DFT (LDA) run on SnTe (space group R3̄m) (remark: doubtful: it includes the strain energy of another functional's geometry) finished: E_f = -0.21 eV/atom; vs measured: SnTe (Fm-3m): formation enthalpy = -60.7 kJ/mol (298 K)
DFT-PBEsol run on Mo₂Se₈SnTi (space group C2/m) finished: theoretical density = 6.154 g cm⁻³, avg. NN distance rNN = 2.542 Å, a-axis length = 11.88 Å, b-axis lattice constant = 6.722 Å, c-axis length = 7.756 Å, conventional-cell β = 120.4 deg